formula; symmetry; case; method; energy of hydrolysis to HCl [eV per H₂O]
KTiCl3; Pnma; anion: Cl; r2SCAN+rVV10; -1.87
cubic K2SnCl6; Fm-3m; -; r2SCAN+rVV10; 0.48
Cs2LiScCl6; Fm-3m; -; r2SCAN+rVV10; 0.31